Simulation summary

HSE06 predicts that tetragonal Ge1 La1 Mg1 Pd2 in #119 has a calculated Eg of 0.00 eV.